{"compound": "SiO₂", "space_group": "I4₁/amd", "method": "non-SCC DFTB (tight binding)", "energy relative to the P3221 structure [meV/atom]": 312.9}
{"compound": "B1 HgTe", "system": "initial space group R3̄m", "method": "PBEsol", "remark": "doubtful", "energy relative to the P3221 structure [meV/atom]": 35.92}
{"compound": "Te", "space_group": "C2/m", "method": "LDA", "remark": "doubtful: it includes the strain energy of another functional's geometry", "energy relative to the P3221 structure [meV/atom]": 17.93}
{"compound": "fluorite-type GeO₂", "method": "r2SCAN", "remark": "doubtful: it includes the strain energy of another functional's geometry", "energy relative to the P3221 structure [meV/atom]": 651.2}